First-principles data

At the PET-MAD-S 1.6 (machine-learned potential) level, Al4GaN5 [R-3m] shows a C44 of 160.2 GPa, a Hill-averaged Poisson ratio of 0.190, an isotropic aggregate VP of 10.09 km/s, a polycrystalline transverse sound velocity of 6.240 km/s and a θD from the mean sound velocity of 1005 K.